Simulation summary

Q: What does r2SCAN meta-GGA give for PdInGa [No. 62]?
A: The mean Bader basin volume (Pd) is 19.6 Å³, the mean Bader basin volume (In) is 18.5 Å³ and the mean Bader basin volume (Ga) is 15.3 Å³.

Task: estimate the r2SCAN meta-GGA result for Ba2Pd4Sn3Ge [No. 115].
Answer: mean Bader basin volume (Ba) 25.9 Å³, mean Bader basin volume (Pd) 23.4 Å³, mean Bader basin volume (Sn) 23.7 Å³ and mean Bader basin volume (Ge) 21.4 Å³